Si: silicon with 2 Si removed, in charge state −1, structure 146d13
functional: PBEsol
energy difference ΔE with respect to the starting configuration: -0.84 eV

AlB2-type Al2Th, H_i defect
functional: r2SCAN
binding energy for single-H insertion: 0.10 eV
excess volume of the cell with one added H atom over the pristine cell: -0.9 Å^3
total magnetic moment of the cell with one extra H atom relative to the pristine cell: 0.00 Bohr magnetons

rhombohedral ErNaSe2 (space group R-3m)
functional: HSE06
remark: 4f levels left out
theoretical minimum direct energy gap: 3.80 eV

BaNiTeO6 (space group P312), (0001) surface, another cut, no spin
functional: r2SCAN+rVV10
remark: may be polar
surface formation energy: 1.58 J/m2

tetragonal Al4Ca (space group I4/mmm)
functional: PBE
atomic volume: 21.3 A^3/atom

GaAs grown at 620 °C (anion share 0.5) with Zn at a doping level of 10^16.8 cm⁻³
functional: r2SCAN
common logarithm of the number of holes per cubic centimeter: 16.79
log₁₀ solid solubility (cm⁻³): 20.37
supersaturation (μ − μ_sat): -1.22 eV

[Mg(SiF6)(pyrazine)2]_n (ε = −1.5%)
functional: r2SCAN-D4 geometry with van der Waals radii
PLD: 3.37 Å

orthorhombic AlAsO4 (space group Cmmm)
functional: HSE06
theoretical energy band gap: 3.62 eV

orthorhombic AgPtBa2 (space group Amm2)
functional: r2SCAN, harmonic
r2SCAN wavenumber of the lowest Γ-point optical phonon (negative when imaginary): 52 cm^-1
frequency of the top phonon branch at Γ at the r2SCAN level, ignoring LO-TO splitting: 110 cm^-1
DFT (r2SCAN) frequency of the lowest-lying period-doubling lattice mode (imaginary taken as negative): 28 cm^-1
r2SCAN most negative phonon frequency (0 if no imaginary modes): 0 cm^-1
maximum phonon frequency (r2SCAN): 113 cm^-1
r²SCAN mean phonon frequency: 70 cm^-1

hexagonal SnCuTi (space group P6_3mc), (10-13) surface plane
functional: r2SCAN
surface formation energy: 1.39 J/m2

hexagonal V5Si3
functional: r2SCAN
largest atom-resolved magnetic moment: 1.06 Bohr magnetons
net magnetization: 0.40 T

GaSe grown at 900 °C (anion share 1) with Cd at a doping level of 10^18.05 cm⁻³
functional: HSE06 defect energies in mass-action equilibrium
common logarithm of the number of holes per cubic centimeter: 16.42
log10 of the number of compensating elementary charges per cm³: 15.79

tetragonal Al2Pd5Y (space group I4/mmm)
functional: r2SCAN
mass per unit volume: 8.92 g/cc
formation energy with respect to competing phases: -36 meV per atom
cohesive energy of the solid: 4.93 eV/atom
electronic density of states at the Fermi level N(E_F): 0.24 per eV per atom

SrBNCl2 (space group R3m)
functional: r2SCAN+rVV10
self-trapping energy E_ST of a hole: 0.13 eV
hole polaron level above the VBM: 1.28 eV

monoclinic Ba4Li3SiP2 (space group Pm), (001) surface plane
functional: RPBE
remark: on the second side of (001), nearest to Li and Si
dissociation barrier of adsorbed N2 (RPBE): 1.12 eV
E_a(N2(g) dissociative adsorption, RPBE): 0.85 eV
final-state energy E_FS for N2 dissociation (adjacent fragments, RPBE): -0.29 eV
E_TS for N2 dissociation in RPBE: 0.85 eV

rhombohedral Ti3As2S6 (space group R-3m)
functional: r2SCAN+rVV10
mass per unit volume: 3.68 g/cc
formation energy with respect to competing phases: 4 meV per atom
cohesive energy of the solid: 4.81 eV/atom
electronic density of states at the Fermi level N(E_F): 0.22 per eV per atom

B19 PtTi (space group Pmma), (011) surface plane
functional: r2SCAN+rVV10
surface formation energy: 2.46 J/m2

orthorhombic Rh2SrB2 (space group Fddd)
functional: r2SCAN
magnetic moment: 0.00 Bohr magnetons per atom

rhombohedral CuRa (space group R-3m)
functional: r2SCAN+rVV10
E_form: 0.05 eV/atom

cubic FeMnBa2O6 (space group Fm-3m)
functional: r2SCAN+U
magnetic moment: 0.79 Bohr magnetons per atom

phosphorus-doped ZnTe containing 10 mol% CdTe, with a dopant concentration of 10^19 cm⁻³, after growth in 10^0 bar of hydrogen at 950 °C and anion share 0.15 followed by annealing at 400 °C
functional: r2SCAN
common logarithm of the number of holes per cubic centimeter: 19.00
acceptor ionization energy E_A: 0.0452 eV
log10 of the number of compensating elementary charges per cm³: 13.99
supersaturation (μ − μ_sat): -0.726 eV

beryllium-doped BAs with a dopant concentration of 10^19.78 cm⁻³, annealed at 700 °C after growth at 900 °C, an anion share of 0.5 and a hydrogen partial pressure of 10^−1 bar
functional: r2SCAN
remark: in holes, at the solubility limit
common logarithm of the doping limit per cubic centimetre: 19.52

ThAu2 (space group P6/mmm), (0001) surface
functional: PBE
E_vac − E_F: 3.99 eV

cubic Zn2CuPd (space group Fm-3m), (110) surface plane
functional: PET-MAD (on structures that it relaxed, not DFT)
activation energy for dissociative chemisorption of H2(g) (ML potential energies and geometries): 0.40 eV